First-principles data

GGA-PBEsol gives the band of the Si-O stretch of OH bonded to Si (mixed with the motion of the slab's own bonds; the higher in wavenumber of 2 such; 2 modes per cell) at the reacting site before the step O-HfCl3* + HCOOH → O-HfCl2(O2CH)* + HCl (earlier: HfCl4 binds at O-H and loses Cl as HCl) on α-cristobalite SiO2(101) with 4.9 single silanols per nm² (1.6 nm² cell) (remark: not checked against measurements) a surface-normal component of the infrared intensity per cell of 4.5 km/mol.